Calculated properties

| Compound | Symmetry | Case | Functional | Remark | Result |
|---|---|---|---|---|---|
| monoclinic CaMgC2N4 | C2/m | - | PET-OMAD-S (machine-learned potential) | - | mean atomic volume 12.5 Å3/atom |
| tetragonal SnF4 | I4/mmm | two-dimensional structure, 3 layers thick | HSE06@PBE | - | IP 12.61 eV |
| Janus SnSSe | P3m1 | two-dimensional structure, 4 layers thick | PBE+D3(BJ) | doubtful | electron affinity χ 5.92 eV |
| orthorhombic PtNiGe | Pmmn | - | PBEsol | without LO-TO splitting | highest-frequency Γ mode without LO–TO splitting 265 cm-1 |